The reaction HfCp2Me2 → Hf(C5H5)2Me* + Me* (HfCp2Me2 = bis(cyclopentadienyl)dimethylhafnium) at a full inhibitor layer of butanal (bound by butanal → C4H7O* + ½ H2; 4.0 per nm²), less one molecule per cell, on pristine W(110) (1.48 nm² cell) was studied in optB88-vdW//r2SCAN+rVV10 (remark: not checked against measurements; a higher saddle may lie on the way; from a constrained structure, not a true saddle; other bonds change too; the inhibitors move aside, over an unknown barrier; the top may be a constrained point on the way into the layer), where its energy of the transition state with respect to the separated reactants equals -0.53 eV and its ETS(inhibited) − ETS(uninhibited), each at its best site equals 1.02 eV.
The reaction [C5H7O2]* + Ru(tmm)(CO)3 → [C5H7O2]Ru(tmm)(CO)2* + CO (Ru(tmm)(CO)3 = tricarbonyl(trimethylenemethane)ruthenium) at a full inhibitor layer of acetylacetone (enol) (bound by Hacac + OH* → C5H7O2* + H2O; 2.8 per nm²), less one molecule per cell, on Cu2O(100) model of the Cu native oxide, with 5.6 bridging OH sites per nm² (1.43 nm² cell) was studied in optB88-vdW//r2SCAN+rVV10 (remark: not checked against measurements; an unconfirmed saddle), where its energy of the transition state with respect to the separated reactants equals 1.40 eV and its transition-state energy relative to the adsorbed state equals 2.21 eV.
Within optB88-vdW//r2SCAN+rVV10, the reaction O-[C3H9Si]* + HfCp2Me2 → O-Hf(C5H5)2Me* + [C3H9Si]Me (HfCp2Me2 = bis(cyclopentadienyl)dimethylhafnium) at a full inhibitor layer of (dimethylamino)trimethylsilane (bound by SiMe3(NMe2) + H* → SiC3H9* + C2H7N; 2.5 per nm²), less one molecule per cell, on a-HfO2 (6.7 OH/nm²) (1.19 nm² cell) (remark: not checked against measurements; a higher saddle may lie on the way; an unconfirmed saddle; one patch of a glass that a learned potential made) is found to have an energy of the transition state with respect to the separated reactants of 2.16 eV and a transition-state energy relative to the adsorbed state of 3.44 eV.
Within ωB97M-V//r2SCAN+rVV10, the reaction [C2H3O2]* + RuCpEt(CO)2 → [C2H3O2]Ru(C5H5)Et(CO)* + CO (RuCpEt(CO)2 = dicarbonyl(cyclopentadienyl)(ethyl)ruthenium) at a full inhibitor layer of acetic acid (bound by AcOH + OH* → C2H3O2* + H2O; 0.7 per nm²) on methylated amorphous SiO2 with 2.8 × 10¹⁴ Si-CH3/cm² and 1.4 × 10¹⁴ OH/cm² (SiOCH model) (1.45 nm² cell) (remark: not checked against measurements; an unconfirmed saddle; one patch of a glass that a learned potential made; the slab may have a lower form) is found to have an energy of the transition state with respect to the separated reactants of 1.73 eV and a transition-state energy relative to the adsorbed state of 2.36 eV.
The reaction N-H* + PCl3 → N-PCl2* + HCl on a-Si3N4 with 4.3 NH2/nm² and 4.3 NH/nm² (1.16 nm² cell) was studied in rev-vdW-DF2//r2SCAN+rVV10 (remark: r2SCAN+rVV10 missed its lab check on barriers; its edge-sharing tetrahedra may be unusually reactive; one patch of a glass that a learned potential made; the slab has a lower form), where its energy of the transition state with respect to the separated reactants equals -0.48 eV.
Within r2SCAN+rVV10, the reaction Ru(chd)(CO)3 → Ru(chd)(CO)2* + CO* (Ru(chd)(CO)3 = tricarbonyl(1,3-cyclohexadiene)ruthenium) at a full inhibitor layer of (dimethylamino)trimethylsilane (bound by SiMe3(NMe2) → SiC5H14N* + ½ H2; 1.9 per nm²), less one molecule per cell, on pristine Ru(0001) (1.57 nm² cell) (remark: not checked against measurements; the inhibitors move aside, over an unknown barrier) is found to have an energy of the transition state with respect to the separated reactants of -3.94 eV, a transition-state energy relative to the adsorbed state of 0.08 eV, an ETS(inhibited) − ETS(uninhibited), each at its best site of 0.12 eV and a ΔEr for forming the adsorbed products from the non-interacting reactants of -4.56 eV.
Within r2SCAN+rVV10, the reaction Ru(EtCp)(dmpd) → Ru(dmpd)* + EtCp* (Ru(EtCp)(dmpd) = (2,4-dimethylpentadienyl)(ethylcyclopentadienyl)ruthenium) at a full inhibitor layer of ethanol (bound by EtOH → C2H5O* + ½ H2; 6.7 per nm²), less one molecule per cell, on bare TiN(100) (1.78 nm² cell) (remark: not checked against measurements; a surface atom is drawn up, over an unknown barrier; from a constrained structure, not a true saddle; its electronic state is in doubt) is found to have an energy of the transition state with respect to the separated reactants of 3.51 eV, a transition-state energy relative to the adsorbed state of 4.23 eV and an ETS(inhibited) − ETS(uninhibited), each at its best site of 3.25 eV.
The reaction As-Se + H2O → As-OH + H-Se of one molecule with one As-Se bond in amorphous As2Se3 (at one 2.4 Å bond picked as typical, with the attacked As bonded to 3 Se, and the leaving Se to 1 Se and 1 As at an angle of 97° to the bond) was studied in r2SCAN on r2SCAN+rVV10 geometries (remark: barely checked against measurements; a learned potential made the glass; probably about 0.2 eV too low, to judge by coupled cluster on molecules), where its transition state energy ETS (referenced to the free gas and pristine glass) equals 1.43 eV and its barrier height from the molecule's lowest-energy configuration adjacent to the bond equals 1.77 eV.
Within r2SCAN+rVV10, the reaction HfCl4 → HfCl3* + Cl* at a full inhibitor layer of butanethiol (bound by BuSH → C4H9S* + ½ H2; 5.9 per nm²) on pristine Mo(110) (1.54 nm² cell) (remark: not checked against measurements; the inhibitors move aside, over an unknown barrier; the top may be a constrained point on the way into the layer) is found to have an energy of the transition state with respect to the separated reactants of 3.02 eV and an ETS(inhibited) − ETS(uninhibited), each at its best site of 6.20 eV.
The reaction HfCl4 → HfCl3* + Cl* at a full inhibitor layer of butanethiol (bound by BuSH → C4H9S* + ½ H2; 5.4 per nm²), less one molecule per cell, on pristine Pt(111) (1.67 nm² cell) was studied in optB88-vdW//r2SCAN+rVV10 (remark: not checked against measurements; the inhibitors move aside, over an unknown barrier; the top may be a constrained point on the way into the layer), where its energy of the transition state with respect to the separated reactants equals -0.86 eV and its ETS(inhibited) − ETS(uninhibited), each at its best site equals 0.37 eV.
Within PBE0-D3(BJ) on r2SCAN+rVV10 geometries, the reaction Ta-O + NH3 → Ta-NH2 + H-O of one molecule with one Ta-O bond in Ta2O5 glass (at one 2.02 Å bond picked as typical, with the attacked Ta bonded to 6 O, and the leaving O to 2 Ta at an angle of 167° to the bond) (remark: barely checked against measurements; a learned potential made the glass; other bonds change too; probably about 0.2 eV too low, to judge by coupled cluster on molecules; the search is unsure in glasses with a metal; the attacked bond doesn't fully break; a higher saddle may lie on the way) is found to have a transition state energy ETS (referenced to the free gas and pristine glass) of 1.76 eV.
Within rev-vdW-DF2//r2SCAN+rVV10, the reaction [CHO2]* + MoCl5 → Cl* + [CHO2]MoCl4* at a full inhibitor layer of HCOOH (bound by HCOOH + OH* → CHO2* + H2O; 4.5 per nm²) on a-Al2O3 (7.2 OH/nm²) (1.11 nm² cell) (remark: not checked against measurements; an unconfirmed saddle; one patch of a glass that a learned potential made; the slab has a lower form) is found to have an energy of the transition state with respect to the separated reactants of 0.05 eV and a transition-state energy relative to the adsorbed state of 1.25 eV.
The reaction [C5H7N2]* + Ru(tmm)(CO)3 → [C5H7N2]Ru(tmm)(CO)2* + CO (Ru(tmm)(CO)3 = tricarbonyl(trimethylenemethane)ruthenium) at a full inhibitor layer of 1,3-dimethylimidazol-2-ylidene (bound by IMe → C5H7N2* + ½ H2; 3.4 per nm²) on bare Cu(111) (1.48 nm² cell) was studied in r2SCAN+rVV10 (remark: not checked against measurements; from a constrained structure, not a true saddle), where its energy of the transition state with respect to the separated reactants equals 3.59 eV and its transition-state energy relative to the adsorbed state equals 4.07 eV.